Compound  Symmetry  Method  Theoretical band-gap energy [eV]
In₄SbN₃  Pm-3m, cubic  HISS  0.0